{"formula": "solid Al(C5H15N2Si)3 (C5H15N2Si has SMILES CN(C)[N-][Si](C)(C)C)", "case": "molecular crystal, space group P-1, 4 formula units per primitive cell, hypothetical packing copied from the In analogue", "xc": "PBE0-D4//rev-vdW-DF2", "remark": "the same calculation in rev-vdW-DF2 missed its lab check on differences between like compounds", "static-lattice sublimation energy [kJ/mol]": 109.2, "estimated sublimation enthalpy ΔH_sub at 298 K (static ΔE_sub − 2RT) [kJ/mol]": 104.3, "D4 dispersion correction to the static sublimation energy [kJ/mol]": 128.8}
{"formula": "wurtzite BeO", "sg": "P63mc", "case": "interstitial F, in the lowest form on its migration path", "xc": "HSE", "remark": "a rival form or path lies close; not checked against measurements", "V_rel (q = +1, E_F = VBM) [Å³]": 12.6, "relaxation volume (charge state +1, electron reservoir at the CBM) [Å³]": 20.6}
{"formula": "clean In0.5Ga0.5As(110)", "case": "etch step *Ga + *AsH2 + HCl(g) → *Ga-Cl + AsH3(g) (HCl turning AsH2 into AsH3, with its Cl going to Ga; once the site has reacted with 2 HCl), in-plane cell area of 1.46 nm²", "xc": "RPBE//r2SCAN+rVV10", "remark": "not checked against measurements; the alloy is an ordered stand-in", "reactant adsorption energy (negative if bound) [eV]": -0.06, "net energy change from isolated reactants to isolated products [eV]": -0.98, "reaction energy before product desorption (relative to isolated reactants) [eV]": 0.15}
{"formula": "ordered Hf0.5Zr0.5O2", "sg": "Pc, no. 7", "case": "Au substituting for Hf, total spin moment of 1 μB in the 0 charge state and 0 μB in the -1 charge state", "xc": "r²SCAN", "remark": "the host also self-traps holes; such barriers missed their lab check, and real ones can be far lower", "ΔE_b for hole capture, q = -1 (classical, from potential energy curves along the configuration coordinate) [eV]": 0.00, "nonradiative hole capture barrier in the Marcus approximation, charge state -1 before capture [eV]": 0.00}
{"formula": "wurtzite AlN", "sg": "P63mc", "case": "C on N's site next to C on N's site, charge +1, spin 1/2, about Cs symmetry, nucleus: Al with 3 N at 1.87 to 1.90 Å and 1 C at 2.04 Å, 2.04 Å from the atom with the most spin, mean of 2 alike", "xc": "HSE", "remark": "this charge is never the stable one; the isotropic part lacks core polarization", "smallest-magnitude principal value of the ²⁷Al hyperfine tensor [MHz]": 56.9, "²⁷Al principal hyperfine constant A_ii (middle in magnitude) [MHz]": 57.8, "largest-magnitude principal value of the ²⁷Al hyperfine tensor [MHz]": 87.6}
{"formula": "cleavage of H from cyclo[CCH2CHCHCHCHCH2CH]*, yielding cyclo[CCCH2CHCHCHCHCH2]* and H*, on the (101) facet of Al/Cu-terminated θ-CuAl2", "xc": "RPBE//rev-vdW-DF2", "remark": "not checked against measurements; the surface itself rearranges", "ΔE_r (each adsorbed species calculated separately) [eV]": 0.43}
{"formula": "a regular Hf-O bond near the interface of orthorhombic Hf0.5Zr0.5O2(100) on amorphous SiO2", "case": "0.2 Å into the orthorhombic Hf0.5Zr0.5O2 from interface 1, total charge 0, reaction: among the atoms of Hf-O + HF, a step that breaks Zr-O, Hf-O, Hf-O, Hf-O, Si-O and F-H and forms Zr-O, Hf-O, Hf-O, Si-F and O-H", "xc": "r2SCAN+rVV10", "remark": "one path at one site in one model; a more direct path may be much lower; an end point may not be fully relaxed; not checked against measurements", "E_TS relative to neutral site + HF(g) [eV]": 0.88}
{"formula": "gas-phase protolysis Sc(acac)3 + HCl → Sc(acac)2Cl + Hacac", "case": "Hacac: acetylacetone (enol), acac: acetylacetonate", "xc": "ωB97X-D3(BJ)", "length of the newly formed Sc–Cl bond in the first product [Å]": 2.32, "MBO of the newly formed Sc–Cl bond in product 1": 0.95, "Hirshfeld partial charge on the Sc atom of the first product [e]": 0.55, "r(H–O) for the bond formed in the second product [Å]": 1.01, "Mayer bond order (MBO) of the newly formed H–O bond in the second product": 0.86}
{"formula": "amorphous 1:4:1 indium-gallium-zinc oxide", "case": "H atom (of a hydroxyl; nearest O at 0.984 and 1.55 Å; its O has Ga at 1.92 Å (which has 5 O), Zn at 2.17 Å (5 O), Zn at 2.31 Å (5 O)) at interstitial H (charge -1; as a hydroxyl; nearest metals Ga at 2.5 Å, Zn at 2.5 Å, Ga at 2.5 Å, Ga at 2.5 Å and Ga at 2.7 Å)", "xc": "LAK on r2SCAN geometries", "remark": "such values missed their lab check, which had only other elements; a learned potential made the glass; metals trap two of the electrons, and in HSE06 such forms are almost never as stable as charge +1; includes a lasting rearrangement of the glass", "²H C_Q [MHz]": 0.214, "asymmetry η_Q of the quadrupole coupling tensor": 0.04}
{"formula": "wurtzite ZnO", "sg": "P63mc, no. 186", "case": "P substituting for O, charge 0, Cs symmetry, local vibrational mode: the 2nd highest of 3, in a phonon gap", "xc": "RPBE at r2SCAN's lattice", "remark": "its lab check passed, but had no case like this; may depend on the cell's size and k-points", "harmonic frequency [1/cm]": 358}
{"formula": "Zn/Ge co-doped rocksalt GaN with 16.7% Zn and 16.7% Ge on the cation sites", "case": "stress-free, Ga32Zn8Ge8N48 SQS supercell, one configuration", "xc": "HSE06 on r2SCAN+rVV10 geometries", "remark": "the same calculation in r2SCAN+rVV10 missed its lab check", "energy relative to the wurtzite phase [meV per formula unit]": 865.6}
{"formula": "rhombohedral Bi2Se3", "sg": "R-3m, no. 166", "case": "Ge substituting for Se, 6c Wyckoff site, 3 Bi neighbors, mean distance 2.85 Å", "xc": "G₀W₀@r2SCAN + r2SCAN+rVV10 relaxation energies", "remark": "spin-orbit coupling matters here, and is left out; a charge may not be stable; not converged with the cell's size; not checked against measurements", "transition level ε(0/1-) measured from the VBM [eV]": 0.58, "transition level ε(1-/2-) measured from the VBM [eV]": 0.62}
{"formula": "N vacancy plus F close to the interface between Al2O3 and the (0001) face of GaN", "case": "6.2 Å from the Al2O3/N-face GaN(000-1) interface (interface 2), on the GaN side", "xc": "r²SCAN", "remark": "one site in one model; a metastable level in HSE06; the same calculation in HSE06 missed its lab check", "thermodynamic charge-state transition energy (+2/+1) from the valence band top of GaN [eV]": 2.25, "thermodynamic charge-state transition energy (+1/0) from the valence band top of GaN [eV]": 1.83}
{"formula": "hydroxylated α-Al2O3(0001) (15.3 bridging OH/nm²)", "case": "C atom (in C10H24N3W; bonded to 3 H and N; one of 2 alike) of the adsorbed product of the step O-H* + W(NtBu)2(NMe2)2 → O-W(NtBu)2(NMe2)* + HNMe2, coverage = 0.73/nm2", "xc": "r2SCAN+rVV10", "remark": "the product may have lower forms", "minimum bond distance r_min(C–H) [Å]": 1.09, "d_max(C–H) [Å]": 1.11, "C-N bond distance [Å]": 1.44, "height above the topmost non-hydrogen atom of the adsorbate-free surface [Å]": 3.0}
{"formula": "bcc Ta", "case": "pair made of a lattice vacancy and Ti on a lattice site, in the energetically most favorable arrangement on its migration route", "xc": "RPBE", "remark": "a rival form or path lies close; the same calculation in PBEsol missed its lab check", "lowest eigenvalue of the elastic dipole tensor (positive for lattice expansion) [eV]": -11.1, "second-largest principal component of the elastic dipole tensor (positive if the defect expands the lattice) [eV]": -9.9, "largest principal value of the elastic dipole tensor (positive for lattice expansion) [eV]": -9.9}
{"formula": "wurtzite GaN", "sg": "P63mc", "case": "Ge on Ga's site next to Li on Ga's site, charge 0, spin 1/2, about Cs symmetry, nucleus: Ga with 4 N at 1.93 to 1.95 Å, 1.94 Å from the atom with the most spin", "xc": "HSE", "C_Q(⁶⁹Ga) [MHz]": 14.1, "asymmetry of the EFG tensor": 0.15, "local spin population from Voronoi analysis [electrons]": -0.005, "s contribution to the site's PAW-sphere spin magnetisation [electrons]": -0.005, "spin-up minus spin-down p occupation in the atom's PAW sphere [electrons]": -0.011, "d-projected spin magnetization within the atom's PAW sphere [electrons]": 0.009}